DFT results

Calculations on triclinic CaNi4Sr7 [No. 1] with DFT-r2SCAN yield a mean distance from Sr to its 3 nearest neighbours of 3.103 Å.